Computed values

Q: What does r2SCAN give for Nd2Ti3O9 (Pnma)?
A: The ion-clamped dielectric constant is 5.67, the frequency of the lowest-lying optical mode is -168 cm^-1, the frequency of the highest optical mode at the Γ point (LO–TO splitting included) is 867 cm^-1, the largest principal Born effective charge of Ti is 8.22 e and the highest principal index of refraction is 2.43.

Task: estimate the r2SCAN result for NbO2(ClO2) (P2_1/m).
Answer: ion-clamped dielectric constant 4.55

Q: What does HSE06 give for Ac(HF2)3 (Pm-3)?
A: The ion-clamped dielectric constant is 2.22, the lowest optical phonon frequency at Γ is 98 cm^-1 and the frequency of the highest optical mode at the Γ point (LO–TO splitting included) is 1756 cm^-1.

Task: estimate the r2SCAN result for barium chlorite (Imm2).
Answer: ion-clamped dielectric constant 2.75, lowest optical phonon frequency at Γ -132 cm^-1 and frequency of the highest optical mode at the Γ point (LO–TO splitting included) 915 cm^-1